DFT results

[LDA] GaSe (gallium selenide), 2D sheet, 180°-twisted bilayer, Se-on-Ga stacking: calculated E_g (direct) = 1.466 eV
[HSE03] PbI₂ (lead iodide), 2D sheet, bilayer, parallel stacking, I over I: calculated E_g (direct) = 3.188 eV
[PBE+D3(BJ)] Ga2TeSe, sheet, two layers, turned 180°, Te over a hollow: calculated E_g (direct) = 0.994 eV
[PBE+D3] BiSbSe₂Te, 2D sheet, bilayer, 180° twist, Se on top of Se: calculated E_g (direct) = 0.943 eV
[r2SCAN+D3(BJ)] ordered In₀.₅Ga₀.₅S₀.₅Se₀.₅, 2D sheet, bilayer, one layer rotated by 180°, Se at the hollow site: calculated E_g (direct) = 1.495 eV
[HSEsol] ordered GaSe₀.₅S₀.₅, 2D sheet, bilayer, one layer rotated by 180°, S at the hollow site: calculated E_g (direct) = 2.531 eV
[HSE06@PBE] InS (indium monosulfide), 2D sheet: calculated E_g (direct) = 2.739 eV
[LDA] InGaSe2, sheet, two layers, parallel, Se over In: calculated E_g (direct) = 1.141 eV
[PBE+D3(BJ)] InGaSeTe, sheet, two layers, turned 180°, Se over Te (remark: doubtful: the gap is so narrow that the bands may be crossed or inverted): calculated E_g (direct) = 0.136 eV
[PBE+D3] GaS, sheet, two layers, parallel, S over Ga: calculated E_g (direct) = 2.096 eV
[HSE06] WSTe, 2D sheet: calculated E_g (direct) = 2.099 eV
[HSE06] SnS2, sheet, two layers, parallel, S over Sn: calculated E_g (direct) = 2.429 eV
[HSEsol] ZrS2, sheet: calculated E_g (direct) = 2.541 eV
[optB86b-vdW] MoTe2, sheet, two layers, parallel, Te over Te: calculated E_g (direct) = 1.080 eV
[WC] MoSSe, sheet, two layers, turned 180°, S over a hollow: calculated E_g (direct) = 1.067 eV
[PBE+D3] GaTe, sheet, two layers, turned 180°, Te over Te: calculated E_g (direct) = 1.376 eV